Compound	Space group	Theory	Reflectivity (450 nm) [%]	Reflectivity (550 nm) [%]	Reflectivity (633 nm) [%]	Reflectivity (650 nm) [%]
ScCoIn5	P4/mmm, No. 123	r2SCAN	58	65	60	59